First-principles data

first transition state in the aqueous oxidation of the Si-H bond of Si(OH)3-H by peracetic acid with HF, 3 further explicit waters, etchant at 1 mol/L, its parts already together, multistep oxidation; at this point: Si-O forms and 2 H transfers by ωB97M-V/SMD//B3LYP-D4 -> Si(central)–H(leaving) Wiberg index 0.83, intrinsic atomic orbital partial charge on the central silicon atom 1.65 e, IAO charge q(H) of the leaving atom -0.23 e, WBI of the forming Si–O bond 0.26
intermediate in the aqueous cleavage of the Si-H bond of SiH(SiH3)2-H (a cluster model of silicon) by HF, 4 further explicit waters, etchant at 1 mol/L, associative path; at this point: adduct by ωB97M-V/SMD//B3LYP-D4 -> Si(central)–H(leaving) Wiberg index 0.92, intrinsic atomic orbital partial charge on the central silicon atom 0.39 e, IAO charge q(H) of the leaving atom -0.15 e, Wiberg bond order of the new Si–F bond 0.23
the first transition state in the aqueous cleavage of the Si-H bond of Si(OSiH3)2(SiH3)-H (a cluster model of silicon's native oxide) by HF2⁻ with NH4⁺, 3 further explicit waters, etchant at 1 mol/L, its parts already together, associative path; at this point: Si-F forms by ωB97M-V/SMD//B3LYP-D4 -> Si(central)–H(leaving) Wiberg index 0.87, intrinsic atomic orbital partial charge on the central silicon atom 1.20 e, IAO charge q(H) of the leaving atom -0.19 e, WBI of the forming Si–F bond 0.23
first transition state in the aqueous oxidation of the Si-H bond of SiH(GeH3)(OH)-H (a cluster model of SiGe) by HO2⁻, 3 further explicit waters, etchant at 1 mol/L, multistep oxidation; at this point: Si-O forms by ωB97M-V/SMD//B3LYP-D4 -> Si(central)–H(leaving) Wiberg index 0.86, intrinsic atomic orbital partial charge on the central silicon atom 0.90 e, IAO charge q(H) of the leaving atom -0.22 e, WBI of the forming Si–O bond 0.15